First-principles data

Crystal & Space group & Case & Theory & Remark & Result \\
\hline
SiF$_4$ on anatase TiO$_2$(101) fluorinated to 5.2 nm⁻² terminal F plus 5.2 nm⁻² bridging F & - & molecular adsorption, coverage 0.86 nm⁻² & ωB97M-V//r²SCAN+rVV10 & not checked against measurements & adsorption energy (negative if bound) -0.26 eV \\
Mn cluster of 6 atoms on the Si(111) surface, each top Si site bearing a single CH$_3$ & - & lowest-energy isomer identified, without surface reaction & HSE06+D3(BJ)//r²SCAN+rVV10 & the same calculation in r2SCAN+rVV10 missed its lab check; may include a change of the surface itself; another search's cluster is lower in this method; rests on an intact structure that is metastable against reacting with the surface; its magnetic state differs between methods & per-atom atomisation energy of the adsorbed cluster into gas-phase atoms, leaving the clean slab 0.97 eV \\
OH-terminated amorphous Al$_2$O$_3$ (restructured, HF uptake of 3.6 molecules nm⁻²) & - & simulation cell with a 1.11 nm² cross-section parallel to the surface & rev-vdW-DF2//r²SCAN+rVV10 & a rebuilt layer, which a real surface needn't reach; one patch of a glass that a learned potential made & shift of the vacuum level from the unmodified surface, relative to the potential deep in the slab 0.81 eV \\
zinc-blende Si$_{0.5}$Ge$_{0.5}$ & F-43m & Ag$_\text{Si}$, an ordered alloy, charge -1, spin 1, about C3v symmetry, nucleus: Ge with 3 Si at 2.36 to 2.39 Å and 1 Ag at 2.50 Å, 2.5 Å from the atom with the most spin, mean of 3 alike & DD-PBE0 on HSE06 geometries & the ground state is unsure; the isotropic part lacks core polarization & isotropic ⁷³Ge hyperfine constant -27.5 MHz; ⁷³Ge axial hyperfine parameter b (defined by A∥ = a + 2b) -6.22 MHz \\
amorphous multicomponent oxide with In, Ga and Zn cations in a mole ratio of 10:1:1 & - & In atom (bonded to 6 O; 2.70 Å from the defect) at an O vacancy holding two H (charge +2; as one H on metal and a hydroxyl; the missing O was bonded to 2 Ga and 1 Zn; nearest metals Ga at 1.8 Å, Zn at 1.9 Å, Ga at 2.8 Å, Ga at 3.2 Å and In at 3.5 Å) & LAK on r²SCAN geometries & such values missed their lab check, which had only other elements; a learned potential made the glass & indium-115 quadrupolar coupling C_Q -376 MHz \\
a 2-atom Mg cluster on bare monoclinic HfO2(-111) & - & lowest form found, unreacted with the surface & rev-vdW-DF2 & the same calculation in r2SCAN+rVV10 missed its lab check; rests on an intact structure that is metastable against reacting with the surface & E$_b$ = [n E$_{adatom}$/slab − E$_{cluster}$/slab − (n − 1) E$_{slab}$]/n -0.04 eV; detachment energy of one atom to an isolated adatom -0.09 eV \\
rhombohedral lanthanum aluminate & - & Cu$_\text{Al}$, net spin moment: 1 μB for charge +1, 2 μB for charge 0 & HISS & such barriers missed their lab check, and real ones can be far lower & E$_b$,p (classical, CC diagram, q = 0 before capture) 0.09 eV \\
amorphous ternary oxide containing indium and gallium in a mole ratio of 1 to 5 & - & Ga atom (bonded to 4 O; 3.46 Å from the defect) at interstitial H (charge +1; as a hydroxyl; nearest metals Ga at 2.4 Å, Ga at 2.5 Å, Ga at 2.6 Å, Ga at 3.0 Å and Ga at 3.4 Å) & LAK on r²SCAN geometries & such values missed their lab check; a learned potential made the glass & ⁷¹Ga quadrupolar coupling constant C_Q 15.0 MHz \\
zircon-type hafnium silicate & - & nearest-neighbor P$_\text{Si}$–N$_\text{O}$ pair, lowest-energy configuration for each charge state & DFT-HSE06 & not checked against measurements & E$_f$(strained) − E$_f$(unstrained) for q = -2 at E$_F$ = E$_{VBM}$, hydrostatic ΔV/V$_0$ = -1.5% 175 meV; E$_f$(strained) − E$_f$(unstrained) for q = -2 at E$_F$ = E$_{VBM}$, hydrostatic ΔV/V$_0$ = +1.5% -190 meV; ΔE$_{form}$ (-2% biaxial strain, (001) plane, q = -2, E$_F$ at VBM) 79 meV; ΔE$_{form}$ (+2% biaxial strain, (001) plane, q = -2, E$_F$ at VBM) -145 meV; E$_{form}$(ε = -1%) − E$_{form}$(ε = 0), uniaxial σ ∥ [100], q = -2, E$_F$ = E$_V$, lowest-energy orientation 15 meV; E$_{form}$(ε = +1%) − E$_{form}$(ε = 0), uniaxial σ ∥ [100], q = -2, E$_F$ = E$_V$, lowest-energy orientation -28 meV \\
amorphous SiOₓ with x = 1.75 (modelled as Si40O70) & - & one HF molecule, at one cell's bottleneck, in a ring of 7 Si and 5 O atoms, centred 2 Å from the nearest atom of the undisturbed glass, closest contact H to O 1.42 Å, at the transition state & r²SCAN+rVV10 & the glass is a bond-switching model & net AIM charge on the molecule -0.07 e; intramolecular bond length 0.977 Å; maximum displacement d$_{max}$ of any glass atom 0.33 Å; glass-network distortion energy ΔE$_{dist}$ 0.41 eV \\
monoclinic gallium oxide & - & nearest-neighbor Li$_\text{Ga}$–Al$_\text{Ga}$ pair, charge +1, spin 3/2, on the Ga site with 4 O at a mean 1.84 Å and the Ga site with 6 O at a mean 2.00 Å, about C1 symmetry, nucleus: O with 3 Ga at 1.85 to 2.01 Å, 4.93 Å from the atom with the most spin & DFT-HSE06 & the ground state is unsure & ¹⁷O A-tensor eigenvalue of smallest magnitude -3.83 MHz; ¹⁷O HFC principal value A$_{ii}$ (second largest in magnitude) -3.91 MHz; largest-magnitude principal value of the ¹⁷O hyperfine tensor -28.7 MHz; core spin-polarisation contribution to A$_{iso}$(¹⁷O) 6.97 MHz \\
α-cristobalite SiO2(101) with 4.9 single silanols per nm² & - & band of the bend of CH bonded to two C and Hf (mixed with the C-C stretch of CH bonded to two C and Hf; the 3rd highest in wavenumber of 6 such; 4 modes per cell) at the reacting site after the step O-H* + HfCp2Cl2 → O-Hf(C5H5)2Cl* + HCl, 1.6 nm² cell & DFT-PBEsol & such values missed their lab check in r2SCAN+rVV10; the product may have lower forms & ω$_{harm}$ (intensity-weighted mean) 1049 1/cm \\
pristine (111) facet of Ir & - & ordered monolayer of the sulfonic acid C6H6O3S (R-SO3H → RSO3* + ½ H2, R = phenyl) & BEEF-vdW on rev-vdW-DF2 geometries & not checked against measurements; a thicker slab probably binds a little more strongly; a small difference, which magnifies errors & incremental reaction energy per added molecule (3.93 → 4.49 nm⁻², negative if exothermic) 0.6 eV; incremental reaction energy per added molecule (4.49 → 5.24 nm⁻², negative if exothermic) 0.2 eV \\
amorphous multicomponent oxide with In, Ga and Zn cations in a mole ratio of 3:1:2 & - & O atom (bonded to 2 In and 2 Zn; to 1 In and 3 Zn without the defect; 2.92 Å from the defect) at interstitial H (charge -1; as a hydroxyl; nearest metals In at 2.5 Å, In at 2.6 Å, Zn at 2.6 Å, Zn at 2.7 Å and Zn at 2.7 Å) & HSE06 on r²SCAN geometries & such values missed their lab check; a learned potential made the glass; metals trap two of the electrons, and in HSE06 such forms are almost never as stable as charge +1; includes a lasting rearrangement of the glass & ¹⁷O quadrupolar coupling constant C_Q -3.98 MHz \\
single Rh impurity atom in amorphous BN with sp² bonding & - & charge state q = +2, electron chemical potential at midgap, average over the cells' most stable sites & PBEsol on r²SCAN geometries & not checked against measurements; the glass is a bond-switching model; the glass settled further in some cells & solution energy with bulk rhodium as the reference state 3.31 eV; dissolution energy with respect to a free Rh atom -3.37 eV \\
gas-phase ion-pair formation e⁻ + HfCl2(OMe)2 → HfCl(OMe)2⁺ + Cl⁻ + e⁻ & - & - & CCSD(T)//ωB97X-D3(BJ) & not checked against measurements & reaction threshold energy from thermochemistry at 0 K 8.32 eV \\
amorphous phase of InGaZnO$_4$ (3 K/ps quench) & - & O atom (bonded to 1 In, 1 Ga and 1 Zn; 3.81 Å from the defect) at an O vacancy holding one H (charge -1; as H on metal; the missing O was bonded to 2 In and 1 Zn; nearest metals In at 1.8 Å, In at 1.9 Å, Zn at 2.2 Å, Ga at 3.3 Å and Zn at 3.5 Å) & DFT-r2SCAN & not checked against measurements; a learned potential made the glass; it may ionize in a larger cell; metals trap two of the electrons, and in HSE06 such forms are almost never as stable as charge +1; without the cell's charged background, about 0.2 eV higher per unit of positive charge; with the core hole its sign may differ & O 1s BE shift (initial state only) vs. mean O BE of the defect-free film -0.32 eV; initial-state ΔBE(O 1s) vs. the same atom without the defect -0.07 eV \\
Ge(100)-(2×1), with one H on each dimer atom & - & etch step (*Ge)2Ge(OH)2 + H2O(g) + NH3(g) → (*Ge)Ge(OH)3 + *GeH + NH3(g) (H2O breaking the Ge-Ge back bond, with NH3 as the proton's relay; once the site has reacted with 1 H2O), 1.28 nm² cell & HSE06-D3(BJ)//r²SCAN+rVV10 with a ωB97M-V cluster correction & not checked against measurements & total binding energy of the two coadsorbed reactants relative to the free molecules and surface (negative if bound) -0.95 eV; net energy change from isolated reactants to isolated products 0.22 eV; reaction energy from separated reactants to adsorbed products -0.26 eV; E$_{des}$ of the gaseous product 0.48 eV \\
the aqueous oxidation of the Ge-Ge bond of GeH(GeH3)(OH)-GeH3 (a cluster model of germanium) by H2SO5 & - & 3 further explicit waters, etchant at 1 mol/L, its parts already together, multistep oxidation & ωB97M-V/SMD//B3LYP-D4 & this method missed its lab check; probably too high, as this functional overestimates saddles with a long O-O bond & Gibbs energy of the third transition state relative to the separated reactants (2 Ge-O bonds form, Ge-Ge breaks and O-O breaks, 25 °C) 104.0 kJ/mol \\
zinc-blende CdS & F-43m & Mn on Cd's site & DFT-HSE06 & - & shortest Mn–S bond length, q = 0 2.46 Å; distance of the Mn atom from the lattice site, charge 0 0.02 Å \\
gas-phase abstraction Ir(ethylcyclopentadienyl)(CO)2 + CH$_3$ → Ir(cyclo[C(CH$_2$CH$_2$)CHCHCHCH])(CO)$_2$ + CH$_4$ & - & - & transition-state theory with Eckart tunneling on ωB97M-V//ωB97X-D3(BJ) & not checked against measurements & log₁₀[k$_∞$(100 °C)/(cm³ molec⁻¹ s⁻¹)] -20.3; log₁₀[k$_∞$(200 °C)/(cm³ molec⁻¹ s⁻¹)] -19.1; log₁₀[k$_∞$(300 °C)/(cm³ molec⁻¹ s⁻¹)] -18.2; log₁₀[k$_∞$(400 °C)/(cm³ molec⁻¹ s⁻¹)] -17.5 \\
amorphous Si$_{44}$O$_{66}$ cell representing SiOₓ at x = 1.5 & - & reaction Si-O + NH3 → Si-NH2 + H-O of one molecule with one Si-O bond, one site picked for a low-lying product, d(Si–O) = 1.63 Å, ∠Si–O–Si = 153°, attacked Si bound to 4 O, leaving O to 2 Si & r²SCAN+rVV10 & the glass is a bond-switching model & zero-point energy correction to the pre-reaction complex energy (relative to the free gas and the empty glass) 0.10 eV; zero-point correction to E$_{TS}$, with the free gas and the empty glass as reference 0.06 eV; ZPE correction to the reaction energy (from the gas-phase molecule and pristine glass) 0.09 eV \\
alpha-quartz germanium dioxide & P3$_1$21 & Hf hopping between interstitial positions, path: the lowest for long-range travel along one line, charge +4 & DFT-r2SCAN & not checked against measurements & activation energy for migration 1.06 eV \\
the gas-phase dissociative ionization e⁻ + MnI(CO)3 → MnI(CO)2⁺ + CO + 2 e⁻ & - & - & CCSD(T)//ωB97X-D3(BJ) & not checked against measurements; a large triples correction; a ground state's spin is unsure & reaction threshold energy from thermochemistry at 0 K 7.98 eV \\
amorphous multicomponent oxide with In, Ga and Zn cations in a mole ratio of 3:1:1 & - & O atom (bonded to 3 In and 1 Ga; 3.76 Å from the defect) at an O vacancy holding two H (charge 0; as two H on metals; the missing O was bonded to 4 In; nearest metals In at 2.1 Å, In at 2.2 Å, In at 2.4 Å, In at 2.6 Å and In at 3.8 Å) & DFT-r2SCAN & such values missed their lab check; a learned potential made the glass; the structure isn't a minimum in HSE06 & ¹⁷O quadrupolar coupling constant C_Q -1.52 MHz; η$_Q$ 0.82 \\
YAl$_3$N$_4$ & Cm & Pt$_\text{Y}$, alloy with ordered site occupancies & G₀W₀@r²SCAN + r²SCAN relaxation energies & spin-orbit coupling matters here, and is left out; less sure for a partly filled d or f shell; a charge may not be stable; an unsure finite-size correction; the carriers may be the host's own; the host's gap may be too narrow; not converged with the cell's size; not checked against measurements & ε(2+/3+) − E$_v$ -0.12 eV \\
(0001)-oriented AlN with NH$_2$ (θ = 0.75) and NH$_3$ (θ = 0.25) preadsorbed on separate top Al atoms, plus HF adsorbed at an areal density of 2.0 × 10¹⁴ cm⁻² & - & simulation cell with a 1.00 nm² cross-section parallel to the surface & r²SCAN+rVV10 & the polar slab has an unscreened field & HOMO level of the slab's upper half relative to vacuum -4.79 eV; conduction band minimum of the slab's upper half relative to vacuum -0.75 eV \\
pristine Mo(110) slab & - & band of the antisymmetric deformation of CH3 bonded to N (the higher in wavenumber of 2 such; 2 modes per cell) at the reacting site before the step NMe2* → NMe* + CH3* (earlier: NMe2 is adsorbed alone), cell covering 1.1 square nanometres & r²SCAN+rVV10 & such values missed their lab check in r2SCAN+rVV10 & position of the band's lowest-lying mode in the harmonic approximation 1466 1/cm; ω$_{harm}$ (highest mode of the band) 1477 1/cm \\
interstitial O at the coincidence interface of IrAl(110) with O-terminated α-quartz SiO2(0001) & - & 1.27 nm² of interface per solute atom, surface cell ratio 10:6, relative rotation 0°, residual SiO$_2$ strain 1.4% / -0.6% & DFT-r2SCAN & not checked against measurements; an idealized interface, with no sites tried inside the SiO2; the partner has distorted; may depend strongly on the coverage; the host has moments that may be an artifact & segregation energy of the most favorable segregation site, with respect to an interstitial site in bulk IrAl (negative for binding) -4.02 eV \\
reaction HCHO* → CH$_2$* + O* on Ru(0001) precovered with 1.3 DMPD per nm² & - & 1.59 nm² cell, dmpd: 2,4-dimethylpentadienyl & harmonic transition-state theory on optB88-vdW//rev-vdW-DF2 & the same calculation in rev-vdW-DF2 missed its lab check on clean surfaces' barriers; any barrier to entering the layer is left out & log10 of the reactive uptake coefficient at 300 °C, excluding site blocking by the layer -0.6 \\
aqueous oxidation of the Si-Si bond of SiF-Si at a corner of a ten-atom cage cut from silicon and capped with H, as on a (111) face (a cluster model of silicon) by H2O2 with F⁻ & - & multi-step oxidation pathway, 3 extra explicit waters, 1 mol L⁻¹ pre-associated etchant & PBE0-D3(BJ)/SMD//B3LYP-D4 & this method missed its lab check & Δ‡G at 25 °C (greatest increase from the reactants or any preceding local minimum) 69.0 kJ/mol; log10 of the per-bond transition state theory rate in s⁻¹ at 25 °C with 1 M preformed etchant complex 0.7 \\
aqueous-phase reaction between Si(NH$_2$)$_3$(NHSiH$_3$) and H$_2$O$_2$ forming NH$_3$ and Si(NH$_2$)$_2$(OOH)(NHSiH$_3$) & - & pure water as a continuum only, non-dissociated solutes at 1 mol/L & PBE0-D3(BJ)/SMD//B3LYP-D4 & checked against only a few measurements & reaction free energy at 25 °C -32.9 kJ/mol \\